{"formula": "Fe2P-type palladium silicide (0001) deposited on rhombohedral molybdenum disulfide (0001)", "xc": "r2SCAN+rVV10", "remark": "this method failed a lab check: work of separation", "work of separation [J m⁻²]": 1.15}
{"formula": "tetragonal SrGa₄(112)/cubic indium arsenide (100) Schottky contact", "xc": "r2SCAN+rVV10 with HSE06 band edges", "remark": "this method failed a lab check: a barrier's change between two metals on one substrate", "Schottky barrier Φn [eV]": -0.32, "Schottky barrier Φp [eV]": 0.61}
{"formula": "silver(111) in contact with rhombohedral trifluoride-type aluminum fluoride (112̄0)", "xc": "r2SCAN+rVV10", "remark": "this method failed a lab check: a work of adhesion's change between two substrates", "work of separation [J m⁻²]": 0.27, "Wad (capped at 2γ_metal) [J m⁻²]": 0.27, "contact angle [degrees]": 141}
{"formula": "tetragonal barium titanate (100) grown on tetragonal HgCdTe₂(001) [zincblende (100)]", "xc": "r2SCAN+rVV10 with HSE06 band edges", "hole barrier from BaTiO₃ into HgCdTe₂ [eV]": -2.40, "electron barrier from HgCdTe₂ into BaTiO₃ [eV]": 0.46}
{"formula": "β-Ga₂O₃/β-AlGaO₃ interface on a (2̄01) β-Al₀.₇₅Ga₁.₂₅O₃ substrate", "xc": "a dielectric-dependent hybrid + spin-orbit coupling", "remark": "this method failed a lab check: barrier for holes", "hole barrier from β-Ga₂O₃ into β-AlGaO₃ [eV]": 0.206}
{"formula": "cadmium sulfide (0001̄) contacted by platinum monogermanide", "xc": "r2SCAN", "interfacial energy [J m⁻²]": 0.89}
{"formula": "tetragonal TiAlN₂(001) [rock salt (100)] deposited on monoclinic bismuth disulfide (101̄)", "xc": "r2SCAN+rVV10", "remark": "this method failed a lab check: work of separation", "work of separation [J m⁻²]": 1.78}
{"formula": "silver(001) in contact with B-type pentoxide-type niobium pentoxide (111)", "xc": "r2SCAN+rVV10 with HSE06 band edges", "Schottky barrier Φn [eV]": 0.51}